| Crystal | Space group | Theory | Remark | Result |
|---|---|---|---|---|
| iron zinc arsenide Fe3Zn3As4 | P-4m2 | r²SCAN+rVV10 | - | magnetic moment 0.00 Bohr magnetons per atom |
| silver copper oxide Ag4Cu5O10 | P2/m | r2SCAN | - | average volume per atom 12.6 Å^3/atom |
| As1 Cu1 F7 Sr1 | P2_1/m | r2SCAN | - | maximum atomic magnetic moment μ_max 0.77 μ_B; spontaneous magnetization 0.00 T; E(lowest non-FM order) − E(FM) -1 meV per magnetic atom |
| Cu4WSe5 | P-421m | r²SCAN+rVV10 | the magnetic order is undecided | magnetic moment 0.02 Bohr magnetons per atom |